Calculated properties

TaMo2CrN2 (space group P4mm), O substituting for N (next to 4 Cr, 1 Mo and 1 Ta), 1 in 8
functional: r2SCAN+rVV10
substitution energy E_sub: -1.7 eV

V2FeGa (space group Ama2), (110) surface, 9.3 Å film
functional: GGA-PBEsol
average distance from each atom to its closest neighbor: 2.321 angstrom
extent of the slab's atomic coordinates along the surface normal: 7.982 angstrom
separation of the closest pair of atoms: 2.207 angstrom

CuInSiSe4 (space group I-4, #82)
functional: GGA-PBEsol
theoretical largest Eg near the Fermi energy: 1.018 eV
theoretical E_LUMO − E_HOMO: 1.018 eV

Cs5F4Cl (space group C2/m, #12), neutral missing fluorine atom (site 1 of 2), 30-atom simulation cell
functional: DFT-LDA
remark: doubtful: the moment doesn't fit the electron count, so bands are partly filled on this k-mesh
net μ_spin per cell: 0.750 μB
maximum local spin moment: 0.310 μB

AuZn (space group P213, #198), neutral missing gold atom, in the zinc-rich limit, using a cell of 32 atoms
functional: r²SCAN
defect formation energy: 0.5 eV

Ga4NAs3 (space group Pm, #6), substitutional bismuth on the arsenic site (site 1 of 3), 1 in every 12 substituted
functional: DFT-LDA
theoretical E_LUMO − E_HOMO: 0.000 eV

LiN3 (space group R-3m), (11-20) surface, 4.9 Å film
functional: WC
theoretical Eg: 3.5 eV

cubic spinel cadmium indium oxide, substitutional molybdenum on the indium site, 1 in every 8 substituted
functional: DD-r2SCANH
theoretical largest Eg near the Fermi energy: 2.353 eV
theoretical E_LUMO − E_HOMO: 0.800 eV
net μ_spin per cell: 3 μB
maximum local spin moment: 2.011 μB

Zr2Sn(10-10) surface (space group P63/mmc, #194), 8.7 Å thin film
functional: MS-B86bl
remark: doubtful: it includes the strain energy of another functional's geometry
surface formation energy: 1.7 J/m2

Rb2NiCl5(100) surface (space group I4mm, #107), 7.0 Å thin film
functional: DFT-LDA
maximum local spin moment: 0.633 μB

silver antimony disulfide (space group Pnma, #62)
functional: r2SCANh
theoretical Eg: 2.0 eV
observed: AgSbS2 (phase not stated): band gap = 1.72 eV

Nb5Ru6Pd (space group Immm)
functional: r2SCAN+SOC
near-Fermi-level density of states (DOS, window half-width ≈ 0.4 eV): 0.702 states/eV per atom

Ruddlesden-Popper Ba2ZrO4 (space group I4/mmm, #139)
functional: DD-r2SCANH
theoretical largest Eg near the Fermi energy: 5.659 eV
theoretical E_LUMO − E_HOMO: 5.659 eV

NiNbGe2 (space group P4/nmm, #129)
functional: HSE12s
theoretical Eg: 0.0 eV

ordered Bi2S0.5Te2.5 (space group P1, #1), substitutional tin on the bismuth site (site 4 of 4), 1 in every 12 substituted
functional: rVV10
remark: doubtful
substitution energy E_sub: 0.1 eV

Sc8Ru2Al (space group Cm, #8)
functional: DFT-LDA
near-Fermi-level density of states (DOS, window half-width ≈ 0.4 eV): 0.927 states/eV per atom